First-principles data

SCAN+rVV10 run on SrPt3P (C2/m, No. 12), neutral Ar_i, pure-element reservoirs, 30-atom supercell (remark: doubtful: it includes the strain energy of another functional's geometry) finished: ΔEf = 4.31 eV
PBEsol run on Ba2AuCuAs2 (P-6m2), (11-20) surface, 4.4 Å film finished: VBM depth below vacuum = 3.13 eV